DFT results

rev-vdW-DF2 with spin-orbit coupling gives a bilayer of SnSSe (S-Sn-Se from the bottom) on SnSSe (Se-Sn-S from the bottom) in AcB CaB stacking (sites lettered from the bottom, anions in capitals) (remark: not checked against measurements) an interlayer electrostatic potential difference (top minus bottom, averaged over each layer's atoms) of -40.2 mV.
DFT (LDA) predicts that GaN (wurtzite), Li content 12.5% and Si content 25% of cation sites (zero stress, one Ga30Si12Li6N48 SQS supercell, coherent switching path through the planar layered-hexagonal structure) (remark: the same calculation in r2SCAN+rVV10 missed its lab check; real films switch at far lower fields) has an intrinsic E_c from the steepest slope of the path (forward) of 41.6 MV/cm and an intrinsic E_c from the steepest slope of the path (backward) of 47.2 MV/cm.
DFT-r2SCAN predicts that polar orthorhombic (Pca21) ZrO2 with V on 12.5% of the cation sites and N on 6.25% of the anion sites (stress-free, one quasi-random Zr28V4O60N4 cell, uniform polarization reversal through the tetragonal structure) (remark: the same calculation in r2SCAN+rVV10 missed its lab check; the polar phase is strongly distorted; a more distorted form of the stress-free polar phase is lower; real films switch at far lower fields) has an intrinsic E_c from the steepest slope of the path (forward) of 25.4 MV/cm and an intrinsic E_c from the steepest slope of the path (backward) of 14.7 MV/cm.
DD-r²SCAN predicts that a P–Al defect pair (P_Si–Al_Si) in tetragonal HfSiO4 (I4_1/amd, tetragonal) (ground-state configuration in each charge state) (remark: the supercell may bias an open shell's anisotropy; not checked against measurements) has a slope of defect formation energy vs. (001) biaxial tensile strain, charge state +1, Fermi level at VBM of -57 meV/%, a strain derivative of the defect formation energy for uniaxial stress along [100] (tensile strain positive), charge state +1, E_F at the VBM, minimum over defect orientations of -66 meV/% and a formation energy change per unit tensile strain under [100] uniaxial stress, highest value over orientations, q = +1, E_F at the valence band maximum of 12 meV/%.
LAK on r²SCAN geometries gives an In atom (bonded to 6 O; 2.85 Å from the defect) at an O vacancy holding two H (charge +2; as one H on metal and a hydroxyl; the missing O was bonded to 1 In and 2 Ga; nearest metals Ga at 1.9 Å, In at 2.1 Å, Ga at 2.5 Å, In at 3.1 Å and Ga at 3.5 Å) in a-InGaZnO (In:Ga:Zn = 2:3:1) (remark: such values missed their lab check, which had only other elements; a learned potential made the glass) a ¹¹⁵In NQCC (C_Q) of -253 MHz.
rev-vdW-DF2//r²SCAN+rVV10 predicts that the removal of one surface atom as CuF2(g) on initially unpassivated copper (100) surface with fluorine adsorbed to an areal density of 23.7 atoms/nm² (simulation cell with a 1.01 nm² cross-section parallel to the surface) (remark: not checked against measurements; a rebuilt layer, which a real surface needn't reach; an upper bound) has an energy required for removal at the least strongly held site found, any ligands being taken from the surface of 2.56 eV.
r²SCAN+rVV10 predicts that a C atom (bonded to H and 2 C) of intact adsorbed hexafluoroacetylacetone (enol) on amorphous Si2N2O terminated with 1.7 NH2, 3.4 OH and 3.4 NH per nm² (at a coverage of 0.85/nm²) (remark: one small patch, and a learned potential made the glass; the surface is metastable, as it has a lower form; at best metastable, as a reacted form is lower) has a d(C–H) of 1.08 Å, a minimum C–C bond length of 1.34 Å, a longest C-C bond distance of 1.48 Å and a vertical distance above the highest heavy atom of the adsorbate-free surface of 1.2 Å.
DFT-r2SCAN gives antisite P on the Ga sublattice (P_Ga) in 3C-GaP (net magnetization 0 μB (q = 0), 1 μB (q = -1)) (remark: such values missed their lab check) a ΔE_rel at q = 0, initial geometry q = -1 of 0.28 eV, a mean number of phonons emitted (Huang–Rhys factor) on relaxing in charge state 0 from the charge -1 geometry of 11, an effective phonon energy ħΩ in charge state 0, along the 0/-1 configuration coordinate of 23 meV, a ΔE_rel at q = -1, initial geometry q = 0 of 0.25 eV, a mean number of phonons emitted (Huang–Rhys factor) on relaxing in charge state -1 from the charge 0 geometry of 11 and an effective phonon energy ħΩ in charge state -1, along the 0/-1 configuration coordinate of 22 meV.
r²SCAN on r²SCAN+rVV10 geometries predicts that reacted XeF2 (split into Xe (with no bond to the surface) and 2 × F (on Hf)) on amorphous HfO2 with 6.7 F per nm² (coverage 0.84 per nm²) (remark: one small patch, and a learned potential made the glass; the surface is metastable, as it has a lower form; other products may be lower) has an adsorption-induced vacuum level shift ΔE_vac (relative to the surface without adsorbate) of 0.32 eV.
HSE06 on r²SCAN geometries predicts that an O atom (bonded to 1 Ga and 3 Zn; 2.80 Å from the defect) at an O vacancy with one H 2.4 Å away (charge -1; as H on metal; the missing O was bonded to 4 Zn; the metals nearest to the vacant site are Zn at 1.6 Å, Zn at 1.6 Å, Zn at 1.8 Å, Zn at 2.3 Å and Zn at 3.2 Å) in amorphous Ga-Zn mixed oxide with a molar Ga-to-Zn ratio of 1:5 (remark: such values missed their lab check; a learned potential made the glass; the structure isn't a minimum in HSE06; it may ionize in a larger cell; metals trap two of the electrons, and in HSE06 such forms are almost never as stable as charge +1; the sign means little, as η is near 1) has a ¹⁷O C_Q of -2.75 MHz.
DFT-PBEsol predicts that a single oxygen atom on the (110) face of niobium (remark: the same calculation in r2SCAN+rVV10 missed its lab check on barriers) has a hopping diffusion barrier E_hop along the lowest-barrier direction of 0.581 eV.
DFT-r2SCAN gives an O atom (bonded to 3 In and 1 Ga; 3.14 Å from the defect) at an O vacancy with one H 2.5 Å away (charge -1; as H on metal; the missing O was bonded to 3 In; the metals nearest to the vacant site are In at 1.6 Å, In at 1.9 Å, In at 2.2 Å, Ga at 3.2 Å and In at 3.5 Å) in amorphous In-Ga oxide (In:Ga = 1:1) (remark: not checked against measurements; a learned potential made the glass; metals trap two of the electrons, and in HSE06 such forms are almost never as stable as charge +1; without the cell's charged background, about 0.2 eV higher per unit of positive charge; with the core hole its sign may differ) an O 1s XPS binding energy shift (initial-state approximation) referenced to the mean of all O sites in the defect-free film of -0.01 eV and a ΔE_B(O 1s, initial state) with respect to the same site in the defect-free cell of -0.12 eV.